Calculated properties

PbW2O7 in Fmm2 / r²SCAN / formation energy: -2.0 eV per atom
rhombohedral C6H12PON3 in R3m, rhombohedral / r2SCAN+D4 / formation energy: -0.2 eV per atom
WSi2 in P63/mmc, no spin / r²SCAN / formation energy: 0.5 eV per atom [measured: WSi2 (C11 tetragonal, I4/mmm): formation enthalpy -22 kcal/mol]
monoclinic MnCrO(AsO4) in C2/c, monoclinic / r²SCAN / formation energy: -1.8 eV per atom
Y2Co2Ga in Immm, no spin / r²SCAN / formation energy: -0.3 eV per atom
cubic Cs7Au3Sn4 in P-43m, cubic / PBE / formation energy: -0.2 eV per atom
orthorhombic MnSiTe2 in Pmn21, orthorhombic / r2SCAN+rVV10 / formation energy: -0.1 eV per atom
orthorhombic NaLiTa2O6 in Pmn21, orthorhombic / r²SCAN / formation energy: -2.9 eV per atom
hexagonal HoAu3 in P63/mmc, hexagonal / r²SCAN / formation energy: -0.7 eV per atom
LiMo4O8 in P2 / r2SCAN+U / formation energy: -2.0 eV per atom
BaCu2Te2 in I4/mmm, no spin / r²SCAN / formation energy: -0.8 eV per atom
orthorhombic LaNi4Ga in Cmmm, orthorhombic / r2SCAN+rVV10 / formation energy: -0.4 eV per atom
La3Mg in Fm-3m / PBE / formation energy: 0.1 eV per atom
tetragonal LaPtGa in I41md, tetragonal / r²SCAN / formation energy: -1.1 eV per atom
orthorhombic Li4Mn2ZnGeAs2 in Imm2, orthorhombic / r²SCAN / formation energy: -0.5 eV per atom
cubic Cs2LiScI6 in Fm-3m, cubic / r²SCAN / formation energy: -1.6 eV per atom